DFT results

When trigonal ordered Hg0.75Zn0.25Se0.5Te0.5 in No. 156 is calculated with MACE-MPA-0+D3(BJ) (machine-learned potential), the enthalpy of formation is -0.22 eV per atom.

We ran HSE06 hybrid DFT on trigonal InBiTeSe in No. 156 ((3+3) SL) and found that its enthalpy of formation is -0.33 eV per atom.

When monoclinic FeReAu2Ga4 in No. 10 ((2+2) SL) is calculated with HSE06 hybrid DFT (remark: doubtful: it includes the strain energy of another functional's geometry), the enthalpy of formation is 0.03 eV per atom.

When TaNbWAl in P4mm (3 + 3 superlattice) is calculated with PET-MAD-S 1.6 (machine-learned potential), the enthalpy of formation is -0.14 eV per atom.

When tetragonal CrRh5 in No. 123 is calculated with SevenNet-0 (machine-learned potential), the enthalpy of formation is -0.01 eV per atom.

We ran SevenNet-0 (machine-learned potential) on orthorhombic V4MoWMnFe in No. 25 ((1+1) SL) and found that its enthalpy of formation is -0.18 eV per atom.

We ran DFT (PBEsol) on hexagonal Ti4Ga2GeC in No. 187 ((2+2) SL) and found that its enthalpy of formation is -0.59 eV per atom.

We ran PET-OMat-S (machine-learned potential) on monoclinic ordered Cu2GeTe0.5S0.5Se2 in No. 8 ((2+2) SL) and found that its enthalpy of formation is -0.21 eV per atom.